Computed values

compound  case  method  remark  q_B(reacting Ti, TS) [e]  q_B(reacting Ru, TS) [e]  q_B(reacting O, TS) [e]
clean (100) surface of TiN  reaction RuO4 → RuO3* + O* (dissociative adsorption), 1.16 nm² cell  r2SCAN+rVV10  other bonds change too; the saddle covers only a later part of the step  1.92  1.09  -1.08